Simulation summary

GeSi$_5$C$_6$ (P3m1, trigonal); DFT (PBEsol); enthalpy of formation: -0.16 eV per atom